Crystal; Space group; Theory; Electronic DOS in a window of about ±0.4 eV centered on the Fermi energy [states/eV per atom]; Spin polarization ratio near the Fermi energy [%]; Maximum local spin moment [μB]
NaLiCuF6; #149; GGA-PBEsol; 0.350; 76.53; 0.496